crystal; space group; method; result
tetragonal Fe₄V₁₅W; P4/mmm; r²SCAN; "Fermi-level DOS projected onto V 3d orbitals (per eV per V atom) 0.89; Fermi-level DOS projected onto W 5d orbitals (per eV per W atom) 0.45; Fermi-level DOS projected onto Fe 3d orbitals (per eV per Fe atom) 0.47"
Tm3Ir3Ga8; Immm; r²SCAN; "Fermi-level DOS projected onto Tm 5d orbitals (per eV per Tm atom) 0.51; Fermi-level DOS projected onto Ir 5d orbitals (per eV per Ir atom) 0.48; Fermi-level DOS projected onto Ga 4s orbitals (per eV per Ga atom) 0.030; Fermi-level DOS projected onto Ga 4p orbitals (per eV per Ga atom) 0.29"
hexagonal AlC₂InNb₄; P6̄m2; r²SCAN; "Fermi-level DOS projected onto Nb 4d orbitals (per eV per Nb atom) 0.77; Fermi-level DOS projected onto In 5s orbitals (per eV per In atom) 0.003; Fermi-level DOS projected onto In 5p orbitals (per eV per In atom) 0.11; Fermi-level DOS projected onto Al 3p orbitals (per eV per Al atom) 0.12; Fermi-level DOS projected onto C 2p orbitals (per eV per C atom) 0.064"
tetragonal La₃O₄Te; P4/mmm; r²SCAN; "Fermi-level DOS projected onto La 5d orbitals (per eV per La atom) 0.012; Fermi-level DOS projected onto La 4f orbitals (per eV per La atom) 0.032; Fermi-level DOS projected onto O 2p orbitals (per eV per O atom) 0.39; Fermi-level DOS projected onto Te 5s orbitals (per eV per Te atom) 0.006; Fermi-level DOS projected onto Te 5p orbitals (per eV per Te atom) 0.82"
rhombohedral AlCu₃; R3̄m; r²SCAN; "Fermi-level DOS projected onto Cu 3d orbitals (per eV per Cu atom) 0.097; Fermi-level DOS projected onto Al 3p orbitals (per eV per Al atom) 0.38"
tetragonal Ni₃PtSi₄Zr₂; P4̄m2; r²SCAN; "Fermi-level DOS projected onto Zr 4d orbitals (per eV per Zr atom) 0.68; Fermi-level DOS projected onto Ni 3d orbitals (per eV per Ni atom) 0.42; Fermi-level DOS projected onto Pt 5d orbitals (per eV per Pt atom) 0.46; Fermi-level DOS projected onto Si 3p orbitals (per eV per Si atom) 0.15"
rhombohedral GaPtSr₂; R3m; r²SCAN+rVV10; "Fermi-level DOS projected onto Sr 4d orbitals (per eV per Sr atom) 0.69; Fermi-level DOS projected onto Pt 5d orbitals (per eV per Pt atom) 0.31; Fermi-level DOS projected onto Ga 4s orbitals (per eV per Ga atom) 0.068; Fermi-level DOS projected onto Ga 4p orbitals (per eV per Ga atom) 1.12"
tetragonal Ni₄P₄VZr₄; I4/m; r²SCAN; "Fermi-level DOS projected onto Zr 4d orbitals (per eV per Zr atom) 0.75; Fermi-level DOS projected onto V 3d orbitals (per eV per V atom) 1.14; Fermi-level DOS projected onto Ni 3d orbitals (per eV per Ni atom) 0.81; Fermi-level DOS projected onto P 3p orbitals (per eV per P atom) 0.16"
orthorhombic InTh₂Zn₂; Cmmm; r²SCAN; "Fermi-level DOS projected onto Th 6d orbitals (per eV per Th atom) 0.93; Fermi-level DOS projected onto Th 5f orbitals (per eV per Th atom) 0.23; Fermi-level DOS projected onto Zn 3d orbitals (per eV per Zn atom) 0.017; Fermi-level DOS projected onto In 5s orbitals (per eV per In atom) 0.016; Fermi-level DOS projected onto In 5p orbitals (per eV per In atom) 0.46"
Ca3InAl; Cmcm; r²SCAN; "Fermi-level DOS projected onto Ca 3d orbitals (per eV per Ca atom) 0.35; Fermi-level DOS projected onto In 5s orbitals (per eV per In atom) 0.035; Fermi-level DOS projected onto In 5p orbitals (per eV per In atom) 0.37; Fermi-level DOS projected onto Al 3p orbitals (per eV per Al atom) 0.50"
orthorhombic Rh₅TaZr₆; Immm; r²SCAN; "Fermi-level DOS projected onto Zr 4d orbitals (per eV per Zr atom) 0.66; Fermi-level DOS projected onto Ta 5d orbitals (per eV per Ta atom) 0.73; Fermi-level DOS projected onto Rh 4d orbitals (per eV per Rh atom) 0.66"
monoclinic Ag₅Ge₂Te₇; C2; r²SCAN+rVV10; "Fermi-level DOS projected onto Ag 4d orbitals (per eV per Ag atom) 0.19; Fermi-level DOS projected onto Ge 4s orbitals (per eV per Ge atom) 0.012; Fermi-level DOS projected onto Ge 4p orbitals (per eV per Ge atom) 0.039; Fermi-level DOS projected onto Te 5s orbitals (per eV per Te atom) 0.004; Fermi-level DOS projected onto Te 5p orbitals (per eV per Te atom) 0.62"